DFT results

Within r2SCAN+rVV10, wurtzite AlN with Y on 8.33% of the cation sites ((0001) film at +2% biaxial strain, one quasi-random Al44Y4N48 cell, lowest unconstrained path found for polarization reversal in 48 formula units) (remark: not checked against measurements) is found to have a switching barrier of 65.1 meV per formula unit.